DFT results

compound; symmetry; case; functional; remark; result
bare TiN(100); -; "reaction C3H9Si* + H2 → C3H10Si + H* at a full inhibitor layer of chlorotrimethylsilane (bound by SiMe3Cl → SiC3H9* + Cl*; 2.2 per nm²), 1.78 nm² cell, gas at 10 Pa"; transition-state theory on r²SCAN+rVV10; "this method missed its lab check on layers' densities and losses; the loss may only thin the layer"; "log₁₀ of the net reaction rate per surface site (s⁻¹) at 150 °C, side reactions ignored -5.5; log₁₀ of the net reaction rate per surface site (s⁻¹) at 250 °C, side reactions ignored -4.0; log₁₀ of the net reaction rate per surface site (s⁻¹) at 350 °C, side reactions ignored -2.9; log₁₀ of the net reaction rate per surface site (s⁻¹) at 450 °C, side reactions ignored -2.1"
isolated P⁰–Bi⁰ atom pair; -; energetically lowest electronic state obtained; scalar-relativistic r²SCAN; -; "E_HOMO at R = 1.3 Å -4.34 eV; E_HOMO at R = 1.4 Å -4.70 eV; E_HOMO at R = 1.5 Å -5.07 eV; E_HOMO at R = 1.6 Å -5.41 eV; E_HOMO at R = 1.8 Å -5.97 eV; E_HOMO at R = 2 Å -6.34 eV"
bare m-HfO2(-111) surface; -; reaction Hf* + TaF5(g) → [1 Ta in Hf's place, with 1 F adsorbed]* + HfF4(g) at a top Hf atom (originally bonded to 6 O), 1.31 nm² surface cell; rev-vdW-DF2//r²SCAN+rVV10; not checked against measurements; energy of reaction for the conversion -0.67 eV
amorphous MgAl2O4 network; -; reaction Mg-O + H2O → Mg-OH + H-O of one molecule with one Mg-O bond, at a representative 2.08 Å Mg–O bond, with the attacked Mg coordinated by 5 O, and the leaving O by 1 Al and 3 Mg at 89°, 109° and 128° to that bond; PBE0-D3(BJ) on r²SCAN+rVV10 geometries; "barely checked against measurements; a learned potential made the glass; other bonds change too; probably about 0.2 eV too low, to judge by coupled cluster on molecules; the search is unsure in glasses with a metal"; transition state energy E_TS (referenced to the free gas and pristine glass) 1.18 eV
isolated Co⁰–Ir⁰ atom pair; -; energies in the center-of-mass system, collision at zero impact parameter, lowest state found; scalar-relativistic CCSD(T); "not checked against measurements; lacks spin-orbit coupling, which matters here"; "distance of closest approach r_0 at E = 30 eV 1.299 Å; distance of closest approach r_0 at E = 100 eV 1.067 Å"
methylated amorphous SiO2 (a model of SiOCH), with 2.8 Si-CH3 and 1.4 OH per nm²; -; "H2O adsorbed on a full inhibitor layer of bis(dimethylamino)dimethylsilane (bound by SiMe2(NMe2)2 + H* → SiC4H12N* + C2H7N; 0.7 per nm²), 1.45 nm² cell"; transition-state theory on HSE06-D3(BJ)//r²SCAN+rVV10; "r2SCAN+rVV10 missed its lab check on layers' densities and losses; one patch of a glass that a learned potential made; the slab may have a lower form"; "k_B T² d ln k_des/dT for molecular desorption at 250 °C 0.19 eV; log10 of the first-order rate constant for molecular desorption in s⁻¹ at 150 °C 12.3; log10 of the first-order rate constant for molecular desorption in s⁻¹ at 250 °C 12.7; log10 of the first-order rate constant for molecular desorption in s⁻¹ at 350 °C 13.0; log10 of the first-order rate constant for molecular desorption in s⁻¹ at 450 °C 13.2"
rearranged hydroxyl-terminated (OH) hexagonal La2O3(0001) slab after HF adsorption at 3.3 molecules nm⁻²; -; 1.20 nm² surface cell; r²SCAN+rVV10; "a rebuilt layer, which a real surface needn't reach; from a provisional projection"; "average O-La back-bond ICOHP before surface modification (bonds that stay intact, surface O that receives 1 added H) -2.97 eV; mean ICOHP of the intact O–La back bonds after modification, for surface O bonded to 1 added H -2.32 eV"
perovskite SrTiO3:Zr (1 Zr_Ti per 4 f.u.); -; epitaxial (001) film, 0% misfit strain, single-domain P1 phase, pseudocubic frame with a ≤ b, at 0 K and constant strain; GGA-PBEsol; "the same calculation in r2SCAN+rVV10 missed its lab check; for one orientation of the dopants; the cell is polar, so this may be a frozen ferroelectric's response; omits the quantum motion that keeps real SrTiO3 non-polar"; "isotropic average of the static dielectric tensor 71.7; out-of-plane static dielectric constant 50.7; ε_a(0) 78.7; static dielectric tensor component ε_bb 85.6; c-axis static κ 50.7"
wurtzite AlN with B on 16.7% of the cation sites, with the dopants filling whole columns along c; -; stress-free, Al40B8N48 cell, uniform polarization reversal through the layered hexagonal structure; GGA-PBEsol; -; ½ΔP on switching, c-axis component 139.7 μC cm⁻²
[Co(CH5N)(H2O)5]2+ in water; -; "octahedral, quartet, ligand bound by 1 amine N; ligand, in any protonation state: methylamine"; B3LYP-D4/C-PCM with no outer waters; -; "distance from the Co center to the coordinated amine nitrogen 2.119 Å; shortest Co–O(aqua) bond length 2.132 Å; largest Co–O_w bond distance 2.153 Å"
Mg4Rh7P6; Im-3m; r2SCAN structure; r²SCAN + Boltzmann transport with a constant mean free path; this method missed its lab check; ordinary Hall coefficient R_0 in the weak-field limit at 295 K (negative for electron-like carriers) 9.28 ×10⁻¹⁰ m³/C
the transition state of the gas-phase reaction MoOCl4 + Si(OCH3)(OSiH3)3 → MoO(CH3O)Cl3 + SiCl(OSiH3)3; -; "singlet path; second reactant: a molecular model of a methoxy group; surface modeled: silica"; ωB97X-D3(BJ); -; "imaginary frequency magnitude 69 1/cm; net charge of the first reactant fragment from Hirshfeld population analysis 0.10 e"
NH3 adsorbed on the hydroxylated (1-102) surface of α-Al2O3 carrying 4.1 terminal and 4.1 bridging OH per nm²; -; molecularly adsorbed at 0.82 per nm²; RPBE-D3//r²SCAN+rVV10; not checked against measurements; binding energy to the surface (negative if bound) -1.74 eV
ThCr2Si2-type SrCo2Si2; -; crystal structure from r2SCAN; PBEsol + Boltzmann transport with a constant mean free path; "the same calculation in r2SCAN missed its lab check; the mean Hall coefficient's sign depends on the scattering that is assumed"; "ordinary low-field Hall coefficient R_H for B ∥ a at 295 K (negative for electrons) 2.69 ×10⁻¹⁰ m³/C; 295 K low-field ordinary Hall coefficient (B along c, electrons negative, holes positive) -6.82 ×10⁻¹⁰ m³/C; orientationally averaged weak-field ordinary Hall coefficient at 295 K -0.481 ×10⁻¹⁰ m³/C"
the reactant complex of the gas-phase abstraction Ir(MeCp)(chd) + O → Ir(cyclo[C(CH2)CHCHCHCH])(chd) + OH; -; "triplet; chd: 1,3-cyclohexadiene"; PW6B95-D3(BJ)//ωB97X-D3(BJ); not checked against measurements; enthalpy relative to the separated reactants at 298 K -127.2 kJ/mol
Si(100)-(2×1), with one H on each dimer atom; -; etch step (*Si)2(*SiH)SiCl + H2O(g) → (*Si)2SiCl(OH) + *SiH2 (H2O breaking the Si-Si dimer bond), 1.18 nm² cell; HSE06-D3(BJ)//r²SCAN+rVV10; its k-points omit Γ, so the gap may be too wide; "calculated pre-reaction bandgap of the thin slab with surface states 2.10 eV; energy of the highest occupied state of the initial slab, referenced to vacuum -5.71 eV; lowest unoccupied level of the slab relative to the vacuum level before reaction -3.61 eV; calculated energy gap E_g of the thin slab with its surface states at the transition state 2.13 eV; calculated bandgap of the thin slab with surface states in the adsorbed-product configuration 2.15 eV"
3C-SiC (F-43m) with Te on 6.25% of the Si sites (3.0×10²¹ cm⁻³); -; periodic array of neutral dopants, at the undoped r2SCAN lattice, no spin-orbit coupling; LAK on r²SCAN geometries; not checked against measurements; Fermi level relative to the conduction band minimum of the undoped host at the same electron concentration with a jellium background 1.415 eV
gas-phase protolysis Rh(acac)(cod) + N2H4 → Rh(NH2NH)(cod) + Hacac; -; Hacac: acetylacetone (enol), acac: acetylacetonate, cod: 1,5-cyclooctadiene; ωB97M-V//ωB97X-D3(BJ); "this method missed its lab check on activation energies; the saddle lies below the separated products"; enthalpic barrier at 298 K from infinitely separated reactants along the singlet reaction path 66.6 kJ/mol
Mg-substituted wurtzite ZnO (50% cation-site substitution); -; (0001) thin film, in-plane biaxial strain -1%, one Zn24Mg24O48 quasirandom supercell, homogeneous ferroelectric switching along the path through the planar h-BN-like configuration; r²SCAN+rVV10; -; "V_TS per cation 20.81 Å^3; lattice parameter ratio c/a of the transition-state structure 1.446; calculated E_g (at the transition state) 2.9 eV"
isolated He⁰–Ca⁰ atom pair; -; most stable electronic state found, E = 0 for the dissociated atoms; scalar-relativistic r²SCAN; not checked against measurements; "pair interaction energy at an interatomic distance of 2 Å 0.728 eV; pair interaction energy at an interatomic distance of 2.2 Å 0.521 eV; pair interaction energy at an interatomic distance of 2.4 Å 0.395 eV; pair interaction energy at an interatomic distance of 2.6 Å 0.304 eV; pair interaction energy at an interatomic distance of 2.8 Å 0.232 eV; pair interaction energy at an interatomic distance of 3 Å 0.173 eV"
non-crystalline In–Ga–Zn oxide with [In]:[Ga]:[Zn] = 1:4:1; -; "O atom (bonded to 2 In and 2 Ga; to 1 In and 2 Ga without the defect; 2.21 Å from the defect) at an O vacancy (charge 0; the missing O was bonded to 1 In and 2 Ga; nearest metals Ga at 1.3 Å, Ga at 1.6 Å, In at 2.2 Å, In at 3.4 Å and Ga at 3.4 Å)"; r²SCAN; "not checked against measurements; a learned potential made the glass; with the core hole its sign may differ"; "O 1s binding energy shift in the initial-state approximation, relative to the O mean in the pristine film 0.30 eV; O 1s BE shift (initial state only, same atom, defective minus pristine) 0.26 eV"
the reaction Rh(CO)4* → Rh(CO)3* + CO* on Rh(111) precovered with 4.0 O per nm²; -; 1.01 nm² cell; rev-vdW-DF2; "this method missed its lab check on clean surfaces' barriers; the layer rearranges into a higher form than its reference, and a lower one may exist; the search may have missed a lower arrangement of the layer"; reverse activation barrier from the separately adsorbed products 0.61 eV
reaction TaH(g) + e⁻ → Ta⁺(g) + H⁻(g) + e⁻; -; -; CCSD(T)//ωB97X-D3(BJ); "not checked against measurements; includes a large, rough spin-orbit shift; a ground state's spin is unsure; an atom's spin-orbit lowering may be too small"; reaction threshold energy from thermochemistry at 0 K 9.27 eV
clean (111) surface of copper; -; "reaction Hf(OtBu)4 → C16H35HfO4* + H* (by C-H scission; Hf(OtBu)4 = tetrakis(tert-butoxo)hafnium) at a full inhibitor layer of pyridine (bound by pyridine → C5H4N* + ½ H2; 4.7 per nm²), in-plane cell area 1.48 nm², pressure of the gas 10 Pa"; transition-state theory on r²SCAN+rVV10; "not checked against measurements; a higher saddle may lie on the way; assumes that the H is carried off; the inhibitors move aside, over an unknown barrier; with estimated vibrations"; "log₁₀ of the net reaction rate per surface site (s⁻¹) at 150 °C, side reactions ignored -32.1; log₁₀ of the net reaction rate per surface site (s⁻¹) at 250 °C, side reactions ignored -27.0; log₁₀ of the net reaction rate per surface site (s⁻¹) at 350 °C, side reactions ignored -23.5"